Simulation summary

Within r2SCAN, C15 LaPt2 (space group Fd-3m, No. 227) is found to have a crystallographic density Dx of 14.68 g/cm³, a decomposition energy ΔEd (compound minus competing phases) of 10 meV per atom, a cohesive energy of 6.25 eV per atom and a density of states at the Fermi energy of 0.30 per eV per atom.
Within r2SCAN, Mn2B3 (space group Cmcm) is found to have a crystallographic density Dx of 5.79 g/cm³, a decomposition energy ΔEd (compound minus competing phases) of 36 meV per atom, a cohesive energy of 5.36 eV per atom and a density of states at the Fermi energy of 0.43 per eV per atom.
orthorhombic Cr5Ga (space group Cmmm, No. 65) was studied in r2SCAN, where its crystallographic density Dx equals 6.84 g/cm³, its decomposition energy ΔEd (compound minus competing phases) equals 18 meV per atom, its cohesive energy equals 3.41 eV per atom and its density of states at the Fermi energy equals 0.04 per eV per atom.
Within r2SCAN+rVV10, monoclinic Mg2Sn2AsP3 (space group C2, No. 5) is found to have a crystallographic density Dx of 3.71 g/cm³, a decomposition energy ΔEd (compound minus competing phases) of 2 meV per atom and a cohesive energy of 3.44 eV per atom.